{"compound": "IrTaHf2", "space_group": "P4/mmm, tetragonal", "system": "Ni incorporated on the Ir sublattice (NiIr), sublattice concentration 1/8", "method": "HISS", "density of states N(E) averaged over approximately EF ± 0.4 eV [states/eV per atom]": 0.597}